First-principles data

According to CCSD(T)//ωB97X-D3(BJ), the gas-phase ligand exchange TaHI4 + AlH3 → TaH2I3 + AlH2I (remark: not checked against measurements; its basis overbinds saddles with such heavy atoms, so the barrier is probably too low) has a 298 K enthalpy of the transition structure for elementary step 2 of 2 on the singlet PES relative to infinitely separated reactants of -88.6 kJ mol⁻¹.

According to r2SCAN-D4//ωB97X-D3(BJ), the exchange reaction ReF6(g) + AlH3(g) → ReHF5(g) + AlH2F(g) (remark: not checked against measurements; strong spin-orbit coupling is left out) has a ΔH≠ at T = 298 K, doublet spin surface, step 2 of 2, relative to separated reactants of -104.1 kJ mol⁻¹.

At the CCSD(T)//ωB97X-D3(BJ) level, the exchange reaction GaH(CH3)2(g) + AlH3(g) → GaH2(CH3)(g) + AlH2(CH3)(g) (remark: not checked against measurements; its basis overbinds saddles with such heavy atoms, so the barrier is probably too low) shows a 298 K enthalpy of the transition structure for elementary step 2 of 2 on the singlet PES relative to infinitely separated reactants of -51.1 kJ mol⁻¹.

According to r2SCAN-D4//ωB97X-D3(BJ), the gas-phase protolysis Ti(CH3)2Cp2 + HI → Ti(CH3)2CpI + CpH (remark: the same calculation in ωB97M-V missed its lab check on activation energies) has a 298 K enthalpy of the transition structure for elementary step 1 of 2 on the singlet PES relative to infinitely separated reactants of 71.5 kJ mol⁻¹.

According to r2SCAN-D4//ωB97X-D3(BJ), the gas-phase reaction Hf(CH3O)(MeCp)2(CH3) + cyclo[OSiH2OSiH2OSiH2] → Hf(OSiH2OSiH2OSiH2CH3)(CH3O)(MeCp)2 (second reactant: a molecular model of a siloxane ring of three Si; surface modeled: silica) (remark: not checked against measurements; part of the path wasn't followed, so the barrier may be higher) has an enthalpy of the singlet transition state relative to the separated reactants at 298 K of 87.3 kJ mol⁻¹.

At the PBE0-D3(BJ)//ωB97X-D3(BJ) level, the gas-phase protolysis Pt(CH3)2CpI + HI → Pt(CH3)CpI2 + CH4 (remark: the same calculation in ωB97M-V missed its lab check on activation energies) shows a 298 K enthalpy of the transition structure for elementary step 2 of 2 on the singlet PES relative to infinitely separated reactants of 88.3 kJ mol⁻¹.

At the PBE0-D3(BJ)//ωB97X-D3(BJ) level, the gas-phase ligand exchange Ru(dmpd)2 + AlCl3 → Ru(dmpd)Cl + Al(dmpd)Cl2 (dmpd: 2,4-dimethylpentadienyl) (remark: not checked against measurements) shows a 298 K enthalpy of the transition structure for elementary step 1 of 2 on the singlet PES relative to infinitely separated reactants of -29.3 kJ mol⁻¹.

According to PBE0-D3(BJ)//ωB97X-D3(BJ), the gas-phase ligand exchange IrCl(CO)3 + Si2H6 → IrH(CO)3 + SiH3SiH2Cl (remark: not checked against measurements) has a 298 K enthalpy of the transition structure for elementary step 1 of 2 on the singlet PES relative to infinitely separated reactants of 17.8 kJ mol⁻¹.

According to PW6B95-D3(BJ)//ωB97X-D3(BJ), the exchange reaction MoOF4(g) + TiCl4(g) → MoOClF3(g) + TiCl3F(g) (remark: not checked against measurements; part of the path wasn't followed, so the barrier may be higher) has an enthalpy of the singlet transition state relative to the separated reactants at 298 K of 17.0 kJ mol⁻¹.

At the CCSD(T)//ωB97X-D3(BJ) level, the exchange reaction BBr3(g) + AlI3(g) → BBr2I(g) + AlBrI2(g) (remark: not checked against measurements; its basis overbinds saddles with such heavy atoms, so the barrier is probably too low) shows a 298 K enthalpy of the transition structure for elementary step 2 of 2 on the singlet PES relative to infinitely separated reactants of -17.5 kJ mol⁻¹.

According to PBE0-D3(BJ)//ωB97X-D3(BJ), the gas-phase reaction Ru(C2H5)Cp(CO)2 + Si(OH)(OSiH3)3 → Ru(C2H5)(OH)(CO)2 + Si(OSiH3)3(cyclo[CHCHCHCHCH]) (second reactant: a molecular model of a lone silanol; surface modeled: silica) (remark: not checked against measurements; another of the model's groups binds in the highest saddle, which may lie too low) has a 298 K enthalpy of the transition structure for elementary step 1 of 2 on the singlet PES relative to infinitely separated reactants of 149.2 kJ mol⁻¹.

According to PBE0-D3(BJ)//ωB97X-D3(BJ), the gas-phase ligand exchange VOCl3 + Al(N(CH3)2)3 → VO(N(CH3)2)Cl2 + Al(N(CH3)2)2Cl (remark: not checked against measurements; one step's saddle wasn't found in DFT) has a 298 K enthalpy of the transition structure for elementary step 1 of 2 on the singlet PES relative to infinitely separated reactants of -45.9 kJ mol⁻¹.